Simulation summary

When polar orthorhombic ZrO2 (space group 29) with cation-site Yb at 6.25% and compensating O vacancies on 1.56% of the O sublattice (fully relaxed, single Zr30Yb2O63 SQS) is calculated with r2SCAN (remark: not checked against measurements), the orientationally averaged ε_∞ is 4.95.
When tetragonal HfO2 in P42/nmc with Y at 12.5% and Ti at 6.25% of the cation sites and O vacancies at 3.12% of the O sites for charge neutrality (fully relaxed, single Hf26Y4Ti2O62 SQS) is calculated with r2SCAN (remark: not checked against measurements; the tetragonal cell is distorted, and is tetragonal only on average), the orientationally averaged ε_∞ is 4.70.
When tetragonal (P42/nmc) Hf0.5Zr0.5O2 with Al on 12.5% of the cation sites, Ge on 6.25% of the cation sites and compensating vacancies on 3.12% of the O sites (stress-free, one quasi-random Hf13Zr13Al4Ge2O62 cell) is calculated with LDA (remark: not checked against measurements; the tetragonal cell is distorted, and is tetragonal only on average), the orientationally averaged ε_∞ is 5.01.
When tetragonal P42/nmc HfO2 with Al and Ta substituting 6.25% and 6.25% of the cations, respectively (in-plane lattice fixed to the polar phase's (001) plane at 0% biaxial strain, most stable orientation of this phase, one Hf28Al2Ta2O64 special quasirandom structure) is calculated with LDA (remark: not checked against measurements; the tetragonal cell is distorted, and is tetragonal only on average), the orientationally averaged ε_∞ is 5.07.
When P42/nmc tetragonal HfO2, Y on 12.5% of cation sites, compensating O vacancies on 3.12% of O sites (in-plane lattice fixed to the polar phase's (111) plane at 0% biaxial strain, most stable orientation of this phase, one Hf28Y4O62 special quasirandom structure) is calculated with LDA (remark: not checked against measurements; the tetragonal cell is distorted, and is tetragonal only on average), the orientationally averaged ε_∞ is 5.05.
We ran LDA on Sc,Nb-codoped polar orthorhombic ZrO2 (Pca2₁) with 12.5% Sc and 12.5% Nb on the cation sites (fully relaxed, single Zr24Sc4Nb4O64 SQS) (remark: not checked against measurements) and found that its orientationally averaged ε_∞ is 5.69.
When HfO2, tetragonal, S.G. P42/nmc, 6.25% of cation sites occupied by Sn (fully relaxed, single Hf30Sn2O64 SQS) is calculated with PBEsol (remark: not checked against measurements), the orientationally averaged ε_∞ is 5.13.
We ran r2SCAN on monoclinic (P21/c) Hf0.5Zr0.5O2 with Te on 12.5% of the cation sites (stress-free, one quasi-random Hf14Zr14Te4O64 cell) (remark: not checked against measurements) and found that its orientationally averaged ε_∞ is 4.94.
When tetragonal (P42/nmc) ZrO2 with S on 6.25% of the anion sites (fully relaxed Zr32O60S4 supercell) is calculated with r²SCAN+rVV10 (remark: not checked against measurements; the tetragonal cell is distorted, and is tetragonal only on average), the orientationally averaged ε_∞ is 5.37.
We ran r2SCAN on HfO2:Ni (3.12 cat%) in the monoclinic P21/c phase with compensating V_O on 1.56% of sites (fully relaxed, single Hf31NiO63 SQS) (remark: not checked against measurements) and found that its orientationally averaged ε_∞ is 4.54.
We ran PBEsol on monoclinic (P21/c) HfO2 with Fe on 12.5% of the cation sites and compensating vacancies on 3.12% of the O sites (stress-free, one quasi-random Hf28Fe4O62 cell) (remark: not checked against measurements) and found that its orientationally averaged ε_∞ is 5.24.
When monoclinic HfO2 of space group P21/c doped with Al (6.25% of cation sites) and Si (3.12% of cation sites), compensated by vacancies on 1.56% of O sites (fully relaxed, single Hf29Al2SiO63 SQS) is calculated with HSE06 (remark: not checked against measurements), the orientationally averaged ε_∞ is 4.13.